Calculated properties

[r²SCAN] La,Ta-codoped polar orthorhombic HfO2 (Pca2₁) with 6.25% La and 6.25% Ta on the cation sites, (001) thin film under -2% epitaxial strain, equal biaxial, one Hf28La2Ta2O64 SQS supercell, single-domain, Cartesian 1 along the longest lattice vector of the polar cell, 3 along +P with fluorite as the zero of polarization (remark: not checked against measurements): piezoelectric charge constant d33,f of a clamped film, perpendicular to the film plane = -1.96 pm/V
[LDA] polar orthorhombic (Pca21) Hf0.5Zr0.5O2 with Er on 6.25% of the cation sites and compensating vacancies on 1.56% of the O sites, (111) film at 0% biaxial strain, one quasi-random Hf15Zr15Er2O63 cell, single domain, axis 1 the long one and 3 along the polarization as counted from fluorite (remark: not checked against measurements): piezoelectric charge constant d33,f of a clamped film, perpendicular to the film plane = -1.47 pm/V
[r²SCAN+rVV10] wurtzite ZnO with Be on 8.33% of the cation sites, (0001) film at -1% biaxial strain, one quasi-random Zn44Be4O48 cell, single domain (remark: this method missed its lab check): piezoelectric charge constant d33,f of a clamped film, perpendicular to the film plane = 4.54 pm/V
[LDA] Ca/Hf co-substituted wurtzite AlN with cation-site fractions of 16.7% Ca and 16.7% Hf, single-domain (0001) epitaxial film, +1% biaxial strain, alloy modeled by one Al32Ca8Hf8N48 SQS (remark: the same calculation in r2SCAN+rVV10 missed its lab check): piezoelectric charge constant d33,f of a clamped film, perpendicular to the film plane = 11.80 pm/V
[LDA] wurtzite Al0.75Sc0.25N with Hf on 6.25% of the cation sites and compensating vacancies on 2.08% of the cation sites, (0001) film at -1% biaxial strain, one quasi-random Al32Sc12Hf3N48 cell, single domain (remark: the same calculation in r2SCAN+rVV10 missed its lab check): piezoelectric charge constant d33,f of a clamped film, perpendicular to the film plane = 12.76 pm/V
[r²SCAN] polar orthorhombic (Pca21) Hf0.5Zr0.5O2 with Ca on 3.12% of the cation sites and compensating vacancies on 1.56% of the O sites, (111) thin film under +2% epitaxial strain, equal biaxial, one Zr16Hf15CaO63 SQS supercell, single-domain, Cartesian 1 along the longest lattice vector of the polar cell, 3 along +P with fluorite as the zero of polarization (remark: not checked against measurements): piezoelectric charge constant d33,f of a clamped film, perpendicular to the film plane = -0.23 pm/V
[LDA] polar Pca2₁ orthorhombic Hf0.5Zr0.5O2, (101) thin film under -1% epitaxial strain, equal biaxial, one Hf16Zr16O64 SQS supercell, single-domain, Cartesian 1 along the longest lattice vector of the polar cell, 3 along +P with fluorite as the zero of polarization (remark: not checked against measurements): piezoelectric charge constant d33,f of a clamped film, perpendicular to the film plane = -3.86 pm/V
[r²SCAN] wurtzite AlN with B on 4.17% of the cation sites, (0001) film at +2% biaxial strain, one quasi-random Al46B2N48 cell, single domain (remark: the same calculation in r2SCAN+rVV10 missed its lab check): piezoelectric charge constant d33,f of a clamped film, perpendicular to the film plane = 5.51 pm/V